Computed values

| Crystal | Symmetry | System | Method | Remark | Result |
|---|---|---|---|---|---|
| (11-20)-oriented hexagonal Sc2CS surface | P6_3/mmc | d_slab = 8.5 Å | N12 | - | calculated band gap 0.24 eV |
| Ga6Sn | P4/nbm | (101) surface, 11.8 Å film | HSE06 | - | work function 4.19 eV |
| monoclinic PtZn4Ag4 intermetallic | Cm | - | r2SCAN | doubtful: the cell and its end members may not have kept one structure | energy of mixing from PtZn8 and PtAg8 in the I4/mmm structure -31.13 meV/atom |
| trigonal ZrPd2P2 (zirconium palladium phosphide) | P-3m1 | neutral P-on-Pd antisite, vs. pure elements, 30 atoms/cell | r2SCAN+SOC | - | formation energy 2.02 eV |